DFT results

When the band of the antisymmetric Si-H stretch of SiH3 bonded to Si (one mode per cell) at the reacting site after the step Si2H6(g) → SiH3* + SiH3* (at two bonded surface atoms (bare Si and bare Ge)) on Si(110) slab with H atoms on the remaining surface sites (1.3 nm² supercell) is calculated with rev-vdW-DF2 (remark: the product may have lower forms), the harmonic wavenumber is 2130 cm-1.
We ran r2SCAN+rVV10 on the band of the bend of OH bonded to Al (mixed with the antisymmetric Al-O stretch of OH bonded to three Al; the lower in wavenumber of 2 such; one mode per cell) on a-Al2O3 surface at a coverage of 7.2 OH/nm² (1.1 nm² supercell) (remark: such values missed their lab check in r2SCAN+rVV10; one small patch, and a learned potential made the glass; less sure, as it couples to atoms that were held) and found that its harmonic wavenumber is 660 cm-1.
We ran r2SCAN+rVV10 on the band of the antisymmetric Si-C stretch of CH3 bonded to Si (mixed with the motion of the slab's own bonds; rock of CH3 bonded to Si; 2 modes per cell) at the reacting site before the step O-SiMe3* + AlMe3 → O-AlMe2* + SiMe4 (earlier: SiMe3(NMe2) binds at O-H and loses NMe2 as HNMe2) on hydroxylated α-cristobalite SiO2(101) (single silanols, 4.9 OH/nm²) (1.6 nm² supercell) (remark: such values missed their lab check in r2SCAN+rVV10; less sure, as it couples to atoms that were held) and found that its harmonic wavenumber (intensity-weighted mean) is 690 cm-1 and its harmonic wavenumber with D in place of H is 589 cm-1.
We ran rev-vdW-DF2 on the band of the antisymmetric Ru-O stretch of O bonded to three Ru (2 modes per cell) at the reacting site after the step OMe* → O* + CH3* (earlier: OMe is adsorbed alone) on bare Ru(0001) (1.0 nm² cell) (remark: such values missed their lab check in r2SCAN+rVV10; the product may have lower forms) and found that its harmonic wavenumber (intensity-weighted mean) is 411 cm-1.
When the band of the C-H stretch of CH bonded to two C and Pt (2 modes per cell) at the reacting site after the step Pt(MeCp)Me3 → Pt(MeCp)Me2* + Me* on clean Ir(111) (1.0 nm² supercell) is calculated with rev-vdW-DF2 (remark: such values missed their lab check in r2SCAN+rVV10; other bonds also changed, which the equation doesn't show; the product may have lower forms), the harmonic wavenumber (intensity-weighted mean) is 3101 cm-1.
When the band of the bend of OH bonded to two Hf (mixed with the antisymmetric Hf-O stretch of OH bonded to two Hf; symmetric Hf-O stretch of OH bonded to two Hf; the 4th highest in wavenumber of 5 such; one mode per cell) at the reacting site before the step O-H* + HfCl4 → O-HfCl3* + HCl on hydroxylated monoclinic HfO2(001), with 7.6 bridging OH per nm² (1.1 nm² cell) is calculated with rev-vdW-DF2 (remark: such values missed their lab check in r2SCAN+rVV10; less sure, as it couples to atoms that were held), the harmonic wavenumber is 474 cm-1.
When the band of the Si-N stretch of NH2 bonded to Si (mixed with the antisymmetric Si-N stretch of NH bonded to two Si; 4 modes per cell) at the reacting site before the step N-H* + Hf(NMe2)4 → N-Hf(NMe2)3* + HNMe2 on (10-10) surface of β-Si3N4 bearing 4.5 NH2 and 4.5 NH per square nanometer (1.3 nm² supercell) is calculated with PBEsol (remark: such values missed their lab check in r2SCAN+rVV10), the harmonic wavenumber (intensity-weighted mean) is 833 cm-1.
We ran rev-vdW-DF2 on the band of the bend of OH bonded to Ga and In (the highest in wavenumber of 4 such; one mode per cell) at the reacting site before the step O-H* + O-AlCl2* → (O)2AlCl* + HCl (earlier: AlCl3 monomer binds at O-H and loses Cl as HCl) on amorphous InGaZnO4 with 6.9 OH per nm² (1.2 nm² cell) (remark: such values missed their lab check in r2SCAN+rVV10; one small patch, and a learned potential made the glass; other bonds also changed, which the equation doesn't show) and found that its harmonic wavenumber is 1073 cm-1.
We ran HSE06 at r2SCAN's lattice on F at an interstitial site neighboring S on the N site (F_i–S_N) in wurtzite gallium(III) nitride (charge 0, Cs symmetry, local vibrational mode: the highest of 7, mostly of atoms other than the defect's F) and found that its harmonic wavenumber is 790 cm-1.
We ran RPBE at r2SCAN's lattice on P on the C site neighboring Mg on the Si site (P_C–Mg_Si) in 4H-carborundum (P63mc, hexagonal) (4H polytype, charge -1, C3v symmetry, local vibrational mode: the highest of 5, mostly of atoms other than the defect's Mg, 2-fold degenerate) (remark: may lie within the host's longitudinal optical band) and found that its harmonic wavenumber is 967 cm-1.